DFT results

tetragonal ScGa (P4/mmm) / DFT-r2SCAN / absorption of a small sphere in water (400 to 700 nm) 13 μm²/μm³ / absorption of a small sphere in water (700 to 1350 nm) 6.5 μm²/μm³
monoclinic Hf4Pd2In5 (P2/m) / DFT-r2SCAN / absorption of a small sphere in water (400 to 700 nm) 14 μm²/μm³ / absorption of a small sphere in water (700 to 1350 nm) 4.4 μm²/μm³
Y3Rh2Ir7 (R-3m) / DFT-r2SCAN / absorption of a small sphere in water (400 to 700 nm) 11 μm²/μm³ / absorption of a small sphere in water (700 to 1350 nm) 3.1 μm²/μm³
FePdPtAu (P4mm) / DFT-r2SCAN / absorption of a small sphere in water (400 to 700 nm) 14 μm²/μm³ / absorption of a small sphere in water (700 to 1350 nm) 4.6 μm²/μm³
tetragonal Rh2ZnAl (P4/mmm) / DFT-r2SCAN / absorption of a small sphere in water (400 to 700 nm) 18 μm²/μm³ / absorption of a small sphere in water (700 to 1350 nm) 7.8 μm²/μm³
tetragonal YTa2Ru2 (I4/mmm) / DFT-r2SCAN / absorption of a small sphere in water (400 to 700 nm) 12 μm²/μm³ / absorption of a small sphere in water (700 to 1350 nm) 6.3 μm²/μm³
tetragonal La2Ni4ZnSi3 (P-4m2) / DFT-r2SCAN / absorption of a small sphere in water (400 to 700 nm) 20 μm²/μm³ / absorption of a small sphere in water (700 to 1350 nm) 7.1 μm²/μm³
trigonal Au4Ga3Sn3 (P3m1) / DFT-r2SCAN / absorption of a small sphere in water (400 to 700 nm) 8.9 μm²/μm³ / absorption of a small sphere in water (700 to 1350 nm) 2.7 μm²/μm³
tetragonal La2AgGa3Al4 (P-4m2) / DFT-r2SCAN / absorption of a small sphere in water (400 to 700 nm) 11 μm²/μm³ / absorption of a small sphere in water (700 to 1350 nm) 3.9 μm²/μm³
cubic PrH2 (Fm-3m) / DFT-r2SCAN / absorption of a small sphere in water (400 to 700 nm) 14 μm²/μm³ / absorption of a small sphere in water (700 to 1350 nm) 23 μm²/μm³
rhombohedral Sc3ZrRu4 (R-3m) / DFT-r2SCAN / absorption of a small sphere in water (400 to 700 nm) 12 μm²/μm³ / absorption of a small sphere in water (700 to 1350 nm) 9.7 μm²/μm³
trigonal Ag4ZnGa7 (P-3m1) / DFT-r2SCAN / absorption of a small sphere in water (400 to 700 nm) 6.4 μm²/μm³ / absorption of a small sphere in water (700 to 1350 nm) 1.9 μm²/μm³
Pt9Ag3B5 (P-62m) / DFT-r2SCAN / absorption of a small sphere in water (400 to 700 nm) 16 μm²/μm³ / absorption of a small sphere in water (700 to 1350 nm) 4.5 μm²/μm³
tetragonal Ca4GaP (P4/mmm) / DFT-r2SCAN / absorption of a small sphere in water (400 to 700 nm) 15 μm²/μm³ / absorption of a small sphere in water (700 to 1350 nm) 6.1 μm²/μm³
hexagonal LaNiPd (P-6m2) / DFT-r2SCAN / absorption of a small sphere in water (400 to 700 nm) 13 μm²/μm³ / absorption of a small sphere in water (700 to 1350 nm) 4.4 μm²/μm³
cubic Ba2ScZrSe6 (Fm-3m) / r²SCAN+rVV10 / absorption of a small sphere in water (400 to 700 nm) 9.4 μm²/μm³ / absorption of a small sphere in water (700 to 1350 nm) 2.0 μm²/μm³
hexagonal Zr7Ru3 (P6_3mc) / DFT-r2SCAN / absorption of a small sphere in water (400 to 700 nm) 11 μm²/μm³ / absorption of a small sphere in water (700 to 1350 nm) 4.0 μm²/μm³
monoclinic Ni7Sb3 (C2/m) / DFT-r2SCAN / absorption of a small sphere in water (400 to 700 nm) 19 μm²/μm³ / absorption of a small sphere in water (700 to 1350 nm) 4.7 μm²/μm³
orthorhombic DyCd3 (Cmcm) / DFT-r2SCAN / absorption of a small sphere in water (400 to 700 nm) 20 μm²/μm³ / absorption of a small sphere in water (700 to 1350 nm) 5.1 μm²/μm³
TmBi (Fm-3m) / r²SCAN+rVV10 / absorption of a small sphere in water (400 to 700 nm) 11 μm²/μm³ / absorption of a small sphere in water (700 to 1350 nm) 3.5 μm²/μm³
Sc4SiSe2S (P2/m) / DFT-r2SCAN / absorption of a small sphere in water (400 to 700 nm) 20 μm²/μm³ / absorption of a small sphere in water (700 to 1350 nm) 13 μm²/μm³
orthorhombic MgHf3In4 (Pmna) / DFT-r2SCAN / absorption of a small sphere in water (400 to 700 nm) 13 μm²/μm³ / absorption of a small sphere in water (700 to 1350 nm) 4.4 μm²/μm³
Ba2CaMg9 (R-3m) / DFT-r2SCAN / absorption of a small sphere in water (400 to 700 nm) 22 μm²/μm³ / absorption of a small sphere in water (700 to 1350 nm) 4.5 μm²/μm³
tetragonal Y4Ni3Ru (P4/mmm) / DFT-r2SCAN / absorption of a small sphere in water (400 to 700 nm) 21 μm²/μm³ / absorption of a small sphere in water (700 to 1350 nm) 6.6 μm²/μm³
Sr3InO (C2/m) / r²SCAN+rVV10 / absorption of a small sphere in water (400 to 700 nm) 44 μm²/μm³ / absorption of a small sphere in water (700 to 1350 nm) 13 μm²/μm³
HfGaAl (Imma) / DFT-r2SCAN / absorption of a small sphere in water (400 to 700 nm) 9.7 μm²/μm³ / absorption of a small sphere in water (700 to 1350 nm) 3.3 μm²/μm³
tetragonal Ba3Au2In (P4/mmm) / DFT-r2SCAN / absorption of a small sphere in water (400 to 700 nm) 40 μm²/μm³ / absorption of a small sphere in water (700 to 1350 nm) 8.6 μm²/μm³
tetragonal Ca4AuSn3 (P4/mmm) / DFT-r2SCAN / absorption of a small sphere in water (400 to 700 nm) 30 μm²/μm³ / absorption of a small sphere in water (700 to 1350 nm) 3.5 μm²/μm³
orthorhombic Zr2Zn3Al3 (Pmmm) / DFT-r2SCAN / absorption of a small sphere in water (400 to 700 nm) 12 μm²/μm³ / absorption of a small sphere in water (700 to 1350 nm) 7.4 μm²/μm³
orthorhombic SrAg2AuIn (Imm2) / DFT-r2SCAN / absorption of a small sphere in water (400 to 700 nm) 33 μm²/μm³ / absorption of a small sphere in water (700 to 1350 nm) 3.9 μm²/μm³
hexagonal Mg3ZnGa3Ge2 (P-62m) / DFT-r2SCAN / absorption of a small sphere in water (400 to 700 nm) 6.9 μm²/μm³ / absorption of a small sphere in water (700 to 1350 nm) 3.7 μm²/μm³
hexagonal YZrNi8B2 (P6/mmm) / DFT-r2SCAN / absorption of a small sphere in water (400 to 700 nm) 16 μm²/μm³ / absorption of a small sphere in water (700 to 1350 nm) 4.0 μm²/μm³